Calculated properties

At the DD-PBE0 on HSE06 geometries level, Pd substituting for Si (PdSi) in 4H-SiC (4H polytype, charge +1, spin 1/2, on the hexagonal site of Si, about C3v symmetry, nucleus: Si with 4 C at 1.87 to 1.88 Å, 5.01 Å from the atom with the most spin, mean of 3 alike) (remark: the isotropic part lacks core polarization) shows an isotropic part of the ²⁹Si hyperfine tensor of -12.4 MHz and an anisotropic HF interaction constant b for ²⁹Si (defined by A∥ = a + 2b) of -1.37 MHz.